[r²SCAN] Ca4Ta6O19 [I23, no. 197]: hole polaron mass = 9.3 m_e
[r²SCAN] LiGaRh4O8 [F-43m, no. 216]: hole polaron mass = 6.2 m_e